When HgZnO2 [R-3m] is calculated with HSE06 hybrid DFT, the enthalpy of formation is -0.82 eV atom⁻¹.
When Sn13Ge4 [Fd-3m] is calculated with r2SCAN meta-GGA, the enthalpy of formation is 0.06 eV atom⁻¹.
We ran r2SCAN meta-GGA on zinc antimonide (ZnSb₂) [Pna2₁] and found that its enthalpy of formation is -0.09 eV atom⁻¹.
When calcium magnesium oxide (Ca₄MgO₅) [C2/m] (no spin) is calculated with r2SCAN+U, the enthalpy of formation is -3.18 eV atom⁻¹.
When strontium titanium nitride (Sr₄Ti₄N₇) [P4̄2m] is calculated with r2SCAN meta-GGA, the enthalpy of formation is -1.48 eV atom⁻¹.
When strontium lanthanum oxide (Sr₂LaO₃) [I4/mmm] is calculated with r2SCAN+rVV10, the enthalpy of formation is -3.03 eV atom⁻¹.
We ran r2SCAN meta-GGA on SrHg₄Cd intermetallic [P6̄] and found that its enthalpy of formation is -0.29 eV atom⁻¹.
We ran r2SCAN+rVV10 on Al₂MgAs₂Se [Pmn2₁] and found that its enthalpy of formation is -0.87 eV atom⁻¹.
When SiSeS [Pmmn] is calculated with r2SCAN+rVV10, the enthalpy of formation is -0.56 eV atom⁻¹.
We ran r2SCAN+rVV10 on barium strontium vanadium oxide (BaSr₂V₂O₈) [R3̄m] and found that its enthalpy of formation is -3.19 eV atom⁻¹.
When CuCsGeSe₃ [Fddd] is calculated with HSE06 hybrid DFT, the enthalpy of formation is -0.64 eV atom⁻¹.
We ran HSE06 hybrid DFT on Mo₂WGaLiO₈ [Cmc2₁] and found that its enthalpy of formation is -1.99 eV atom⁻¹.
When yttrium indium nitride (YIn₁₁N₁₂) [Cm] is calculated with r2SCAN+rVV10, the enthalpy of formation is -0.28 eV atom⁻¹.
We ran r2SCAN+rVV10 on ordered GeSe₀.₅S₀.₅ [R3m] and found that its enthalpy of formation is -0.19 eV atom⁻¹.
We ran r2SCAN+U+rVV10 on zinc nickel oxide (Zn₂Ni₃O₈) [P6₃mc] and found that its enthalpy of formation is -1.01 eV atom⁻¹.
When GaBa₄Sb₃O₁₂ [R3̄m] is calculated with r2SCAN+rVV10, the enthalpy of formation is -2.39 eV atom⁻¹.
When Mg4P6N12S [I-43m] is calculated with r2SCAN meta-GGA, the enthalpy of formation is -1.02 eV atom⁻¹.
We ran r2SCAN+rVV10 on BiScGe2Te6 [R3] and found that its enthalpy of formation is -0.48 eV atom⁻¹.
When magnesium tungsten oxide (Mg₂W₃O₈) [Cm] is calculated with r2SCAN meta-GGA, the enthalpy of formation is -2.35 eV atom⁻¹.
When iron cobalt boride (FeCoB₂) [Pmn2₁] is calculated with r2SCAN meta-GGA, the enthalpy of formation is -0.24 eV atom⁻¹.
When Be₂SiP₂Se [I4̄m2] is calculated with r2SCANh, the enthalpy of formation is -0.62 eV atom⁻¹.
We ran r2SCAN meta-GGA on CuCaSF [P4/nmm] and found that its enthalpy of formation is -2.29 eV atom⁻¹.
We ran r2SCAN+rVV10 on HfGeSi [Fdd2] and found that its enthalpy of formation is -0.48 eV atom⁻¹.
We ran HSE06 hybrid DFT on tin tantalum oxide (SnTa₂O₆) [Pbcn] and found that its enthalpy of formation is -2.51 eV atom⁻¹.
When In₇Si₂O₈ [Fm3̄m] is calculated with GGA-PBEsol, the enthalpy of formation is -1.45 eV atom⁻¹.
When Al₃AgAs₂Te₂ [P4̄m2] is calculated with r2SCAN+rVV10, the enthalpy of formation is -0.47 eV atom⁻¹.
When gallium(I) bromide [Cmcm] is calculated with r2SCAN+D4, the enthalpy of formation is -0.51 eV atom⁻¹.
We ran GGA-PBEsol on Sc₄B₄CO [R3m] and found that its enthalpy of formation is -1.28 eV atom⁻¹.
When Li3SnGe2 [Cmmm] is calculated with rev-vdW-DF2, the enthalpy of formation is -0.30 eV atom⁻¹.
When magnesium boride (Mg₃B₄) [R3̄m] is calculated with rev-vdW-DF2, the enthalpy of formation is -0.12 eV atom⁻¹.
When Zr₆ReOs₂ intermetallic [Cmcm] is calculated with revTPSS, the enthalpy of formation is -0.29 eV atom⁻¹.
We ran r2SCAN meta-GGA on CaAu₂ intermetallic [Fd3̄m] and found that its enthalpy of formation is -0.64 eV atom⁻¹.